Simulation summary

1. Cd4ZnTe5 (space group I-4m2): PBEsol (remark: doubtful) mean electronic dielectric constant ε∞ 9.085, average κL at room temperature 4.246 W/mK, lattice thermal conductivity κ⊥ (normal to c) at room temperature 4.634 W/mK, κl,avg (300 K, no isotope scattering) 4.307 W/mK, mean long-wavelength refractive index 3.014
2. Ti3Pt3GeSi2 (space group Imm2): PBEsol (remark: doubtful) mean electronic dielectric constant ε∞ 18.35, average κL at room temperature 23.93 W/mK, κl,avg (300 K, no isotope scattering) 24.50 W/mK, mean long-wavelength refractive index 4.284
3. Mg2TeS (space group Pm): EV93 mean electronic dielectric constant ε∞ 4.523, mean long-wavelength refractive index 2.127
4. Si2N2O (space group Cc): r2SCAN+D3(BJ)-ATM mean electronic dielectric constant ε∞ 3.358, mean long-wavelength refractive index 1.832; vs experiment: Si2N2O (sinoite, Cmc21): refractive index 1.855 (at 589 nm, middle principal value)